Computed values

| Compound | Symmetry | Theory | Remark | top zone-centre optical mode [1/cm] |
|---|---|---|---|---|
| cesium magnesium tribromide (CsMgBr3) | No. 194 | r2SCAN | without LO-TO splitting | 327 |